Computed values

formula & symmetry & system & functional & result \\
\hline
tetragonal SrAu4Sb4 & No. 87 & - & PET-MAD-S 1.6 (machine-learned potential) & lowest optical phonon at the zone centre (negative if imaginary) -27.44 cm⁻¹ \\
tetragonal Mg5RhZn & No. 123 & - & PET-OMAD-S (machine-learned potential) & lowest optical phonon at the zone centre (negative if imaginary) 98.57 cm⁻¹ \\
trigonal PbTeWO6 & No. 143 & - & PBEsol & lowest optical phonon at the zone centre (negative if imaginary) 70.18 cm⁻¹; mean electronic relative permittivity 5.596; long-wavelength refractive index (mean over directions) 2.365; birefringence (extraordinary less ordinary index) -0.422 \\
monoclinic Sr2AuSbO6 & No. 12 & - & MACE-MPA-0 (machine-learned potential) & lowest optical phonon at the zone centre (negative if imaginary) 81.14 cm⁻¹ \\
tetragonal Cs2InCl5 & No. 123 & - & PBEsol & lowest optical phonon at the zone centre (negative if imaginary) 36.89 cm⁻¹ \\
tetragonal Li2CdSnS4 & No. 121 & - & SevenNet-0 (machine-learned potential) & lowest optical phonon at the zone centre (negative if imaginary) 69.15 cm⁻¹ \\
orthorhombic Co3Cu5 & No. 25 & - & EAM (force field) & lowest optical phonon at the zone centre (negative if imaginary) 77.02 cm⁻¹ \\
tetragonal ordered Mg0.5Zn0.5S & No. 115 & (001) plane strained biaxially by +0.75% & vdW-DF3-opt2 & lowest optical phonon at the zone centre (negative if imaginary) 103.4 cm⁻¹ \\